Computed values

crystal & space group & system & method & remark & result \\
\hline
SrSiV2O8 & P-3 & (10-10) surface, 9.2 Å film & r2SCAN meta-GGA & - & ionisation energy 8.67 eV \\
tetragonal BeH2 (110) & #122 & 5.6 Å film & DFT-LDA & doubtful: it includes the strain energy of another functional's geometry & E_surf 1.08 J m⁻² \\
YMn3AlGa3O12 & R-3 & - & HSE06 hybrid DFT & not the ground state & enthalpy of formation -2.28 eV/atom \\
tetragonal AlNiCo2 (100) & #119 & 3.6 Å film & HSE06 hybrid DFT & - & density of states within about 0.2 eV of the Fermi energy 0.234 states/eV per atom; spin polarisation near the Fermi level 42.95 %; largest atomic spin magnetic moment 2.069 μB \\
trigonal ordered BeHg0.5Zn0.5Te2 & #156 & Sb incorporated on the Te sublattice (next to 1 Be and 3 Zn), 1 in 16 & r2SCAN meta-GGA & - & lattice parameter a 4.193 Å; c-axis length 14.18 Å; average distance from the dopant site to its 4 nearest neighbors 2.510 Å; ΔV/V (per-atom volumes) -0.522 % \\
tetragonal CuAg2Au5 (100) & #139 & 4.0 Å film & PET-OMAD-S (machine-learned potential) & - & E_surf 1.28 J m⁻² \\
rhombohedral Pt8La3Ca & #160 & neutral La antisite on the Pt site (site 4 of 4), 48-atom cell, from the pure elements & HSE06 hybrid DFT & doubtful: it includes the strain energy of another functional's geometry & formation energy 2.75 eV \\
CdZn2S3 & Imm2 & In substituting for Cd, 1 in 5 & HSE06 hybrid DFT & - & calculated largest gap near E_F 2.301 eV; calculated E_gap (HOMO-LUMO) 0.000 eV \\
enargite-type Cu3SbS4 & - & Si incorporated on the Sb sublattice, 1 in 4 & DFT (PBEsol) & - & density of states within about 0.4 eV of the Fermi energy 0.316 states/eV per atom \\
monoclinic SnPb5Te6 & #12 & - & DFT (PBEsol) & without LO-TO splitting & highest-frequency Γ mode without LO–TO splitting 107 cm^-1 \\
Ag2Pt & - & thin (10-11)-oriented layer, about 11 Å thick ({511} on the underlying cubic axes), with Cu for the outermost Ag & HSE06 hybrid DFT & - & vacuum work function 4.68 eV \\
hexagonal Al6FeGe2 (10-10) & #189 & 17.5 Å film & r2SCAN meta-GGA & - & vacuum work function 4.00 eV \\
trigonal Ti3Hf3Ge2Si & #157 & - & HSE06 hybrid DFT & - & density of states within about 0.4 eV of the Fermi energy 0.409 states/eV per atom \\
monoclinic Ge3Si8C & #8 & neutral Ge-site vacancy (next to 2 Ge and 2 Si), 36-atom cell, from the pure elements & DFT-LDA & doubtful: it includes the strain energy of another functional's geometry & formation energy 1.78 eV \\
orthorhombic Al2GaAs2Sb & #44 & - & DFT (PBEsol) & doubtful & relative permittivity ε_r (electronic contribution, averaged over directions) 11.98; mean long-wavelength refractive index 3.461 \\
Zn2Sr & - & thin (10-11)-oriented layer, about 14 Å thick, with Eu for the outermost Sr & HSE06 hybrid DFT & - & density of states within about 0.2 eV of the Fermi energy 0.609 states/eV per atom; spin polarisation near the Fermi level 3.68 %; largest atomic spin magnetic moment 7.067 μB \\
orthorhombic Ga2Co3Ge2 (100) & #71 & 5.8 Å film & HSE06 hybrid DFT & - & vacuum work function 4.77 eV \\
monoclinic MnBaAs2O8 & #12 & neutral As-site vacancy, 36-atom cell & DSH & not the ground state; doubtful & calculated largest gap near E_F 1.908 eV; calculated E_gap (HOMO-LUMO) 1.880 eV; total spin magnetic moment of the cell 8 μB; largest atomic spin magnetic moment 3.334 μB \\
TiHf2Te6 & - & neutral Te-site vacancy (next to 3 Hf) in a sheet, 27-atom cell & HSEsol & - & vacuum work function 4.62 eV \\
orthorhombic ordered Sn0.5Ge0.5Te (100) & #43 & 10.8 Å film & r2SCAN meta-GGA & - & average nearest-neighbour interatomic distance 2.833 Å; film thickness measured between the outermost atomic centers 8.511 Å; separation of the closest pair of atoms 2.637 Å \\
Rh3Ti & - & thin (111)-oriented layer, about 13 Å thick & rVV10 & - & vacuum work function 4.97 eV \\
triclinic Sn3Ti2Se10 & #2 & Sb incorporated on the Sn sublattice (site 2 of 2), 1 in 6 & HSEsol & - & density of states within about 0.4 eV of the Fermi energy 0.258 states/eV per atom \\
tetragonal ordered InP0.5As0.5 (110) & #123 & 11.1 Å film & r2SCAN meta-GGA & - & calculated VBM–CBM gap 0.00 eV \\
monoclinic ordered Cd0.25Zn0.75Se0.5Te0.5 (010) & #8 & 4.2 Å film & HISS & - & calculated minimum direct energy gap 3.736 eV \\